DFT results

Q: What does r²SCAN give for CrB-type NbB (space group Cmcm) (r2SCAN structure, axes c < a < b)?
A: The ρλ along the a axis at constant λ is 19.0 ×10⁻¹⁶ Ω m², the ρ₀λ product along b (constant mean free path approximation) is 12.9 ×10⁻¹⁶ Ω m², the resistivity–mean free path product for transport along c, constant-λ approximation is 12.6 ×10⁻¹⁶ Ω m² and the resistivity-mean free path product ρλ in the constant-λ approximation (from the orientationally averaged conductivity) is 14.3 ×10⁻¹⁶ Ω m².

Q: What does harmonic transition-state theory on r2SCAN+rVV10//rev-vdW-DF2 give for the reaction MoO2Cl2* → MoO2Cl* + Cl* on Si-terminated tetragonal MoSi2(112) (remark: the same calculation in rev-vdW-DF2 missed its lab check on barriers)?
A: The lg(k_fwd/s⁻¹) at 200 °C is 13.0, the lg(k_fwd/s⁻¹) at 300 °C is 13.0, the lg(k_fwd/s⁻¹) at 400 °C is 13.0 and the log10 of the reactive sticking probability at 300 °C is 0.0.

Q: What does PBEsol ΔSCF on r2SCAN geometries give for a substitutional Sn atom (Sn(Ge)) in diamond-cubic Ge (at the measured lattice, charge 0, atom: Ge with 3 Ge at 2.44 Å and 1 Sn at 2.58 Å, 2.6 Å from the defect) (remark: such values missed their lab check; one k-point can split like atoms by about 0.3 eV)?
A: The change in germanium 2p binding energy from its perfect-crystal value is -0.09 eV.

Q: What does HSE06-D3(BJ)//r2SCAN+rVV10 give for the reaction MoO2Cl2 → MoO2Cl* + Cl* on hydroxylated monoclinic ZrO2(-111), with 4.5 bridging OH per nm² (1.33 nm² cell) (remark: not checked against measurements; other bonds change too)?
A: The energy change of reaction from isolated reactants to adsorbed products is -2.82 eV.

Task: estimate the DD-PBE0 on r2SCAN+rVV10 geometries result for anatase TiO2 with 6 Ge for Ti in 8 formula units (one quasi-random cell, stress-free, space group C2/m) (remark: not checked against measurements).
Answer: calculated band gap 5.03 eV

Task: estimate the optB88-vdW//r2SCAN+rVV10 result for dichlorobis(cyclopentadienyl)hafnium adsorbed on a full inhibitor layer of aniline (bound by aniline → C6H6N* + ½ H2; 2.0 per nm²), less one molecule per cell, on clean (110) facet of W (1.48 nm² supercell) (remark: not checked against measurements).
Answer: adsorption energy for molecular (undissociated) adsorption, negative if favourable -1.41 eV

Task: estimate the r2SCAN+rVV10 result for perovskite GdScO3 ((001) film at +3% biaxial strain, space group Cc) (remark: not checked against measurements; 4f levels left out).
Answer: normalized projection of the VBM onto O atoms 0.94, Sc contribution to the conduction band minimum 0.45, Gd contribution to the conduction band minimum 0.44 and O contribution to the conduction band minimum 0.10

Q: What does transition-state theory on rev-vdW-DF2//r2SCAN+rVV10 give for the reaction O-W(NtBu)2(NMe2)* + H2O → O-W(NtBu)2(OH)* + HNMe2 (co-reactant's ligand exchange; following O-H* + W(NtBu)2(NMe2)2 → O-W(NtBu)2(NMe2)* + HNMe2; the grafted W is bonded to one O and one OH of the surface) on a-InGaZnO4 with 6.9 OH/nm² (1.16 nm² surface cell) (remark: r2SCAN+rVV10 missed its lab check on barriers; a higher saddle may lie on the way; one patch of a glass that a learned potential made)?
A: The log10 k_ads→TS (k in s⁻¹) at 400 °C is 4.0.

Task: estimate the ωB97M-V//ωB97X-D3(BJ) result for the gas-phase dissociative ionization e⁻ + AlF3(NCMe) → AlF3 + MeCN⁺ + 2 e⁻ (NCMe: acetonitrile) (remark: not checked against measurements).
Answer: thermochemical onset at 0 K 13.20 eV

Task: estimate the ωB97X-D3(BJ) result for the gas-phase reaction HfCl4 + SiF(OSiH3)3 → HfCl3F + SiCl(OSiH3)3 (second reactant: a molecular model of a fluoride; surface modeled: silica).
Answer: reaction entropy ΔSr (298 K, 1 bar) 31.3 J/(mol K) and zero-point vibrational energy contribution to the heat of reaction -2.0 kJ mol⁻¹

Task: estimate the optB88-vdW//r2SCAN+rVV10 result for the reaction C4H9S* → C4H8 + SH* at a full inhibitor layer of butanethiol (bound by BuSH → C4H9S* + ½ H2; 5.7 per nm²) on clean (0001) facet of Ru (1.57 nm² supercell) (remark: r2SCAN+rVV10 missed its lab check on layers' densities and losses; the product isn't quite the equation's).
Answer: reaction energy with products adsorbed 0.66 eV and overall reaction energy to the desorbed, non-interacting products 1.29 eV

Q: What does r2SCAN+rVV10 give for Nb-doped 2H-WS2 (P63/mmc) with 3.12% of W sites substituted (5.7×10²⁰ cm⁻³) (bulk layered crystal, periodic array of neutral dopants, at the undoped r2SCAN+rVV10 lattice, site symmetry -6m2) (remark: not checked against measurements)?
A: The mean radius R1 of the first coordination shell of Nb is 2.447 Å, the magnitude of the Nb off-centring from the lattice site is 0.00 Å and the mean bond distance between the atom to be replaced and its first neighbours in the perfect host crystal is 2.409 Å.

Task: estimate the rev-vdW-DF2//r2SCAN+rVV10 result for the etch step (*Si)2(*SiH)SiH + F(g) → (*Si)2(*SiH)Si• + HF(g) (F• taking H) on Si(100)-(2×1), with one H on each dimer atom (1.18 nm² cell) (remark: r2SCAN+rVV10 missed its lab check on barriers; no saddle was found; semilocal DFT tends to lower or remove radicals' barriers).
Answer: Ea,overall (largest rise from any state to a later one, incl. desorption) 0.15 eV

Task: estimate the r2SCAN+rVV10 with PBEsol's Born charges and ε∞ result for TiO2 (anatase, 8 f.u.) with Sc on 1 of the Ti sites and 1 H in interstitial positions (T = 0 K, single domain, strain fixed at the zero-stress geometry, most favorable configuration found, SG Cm, ideal anatase cell axes, a ≤ b) (remark: this method missed its lab check).
Answer: effective k value along a over ±1 MV/cm 53.3, P(1 MV/cm) − P(0) along a in the stiffer sense 4.54 μC cm⁻², stored energy density at 1 MV/cm along a (stiffer field polarity) 2.23 J/cm³, polarization change ΔP along a under 1 MV/cm applied in the dielectrically softer sense 4.73 μC cm⁻² and a-axis stored energy density U at 1 MV/cm for the softer polarity 2.36 J/cm³

Task: estimate the GGA-PBEsol result for the band of the antisymmetric Hf-Cl stretch of Cl bonded to Hf (mixed with the skeletal bend at In bonded to six O; the higher in wavenumber of 2 such; one mode per cell) at the reacting site after the step O-H* + HfCl4 → O-HfCl3* + HCl on hydroxylated bixbyite In2O3(111), with 3.4 bridging OH per nm² (1.8 nm² cell) (remark: such values missed their lab check in r2SCAN+rVV10; the product may have lower forms; less sure, as it couples to atoms that were held).
Answer: harmonic vibrational frequency 372 cm^-1

Task: estimate the r²SCAN result for the Ar–vacancy complex in Rh (space group Fm-3m, cubic) (nearest neighbors of Ar: 12 Rh) (remark: not checked against measurements; the small cell strains the interstitial, raising its energy).
Answer: interstitial Ar–vacancy binding energy without zero-point correction (positive = attractive) 7.17 eV and Eb of interstitial Ar to the vacancy (with ZPE, Eb > 0 for attraction) 7.21 eV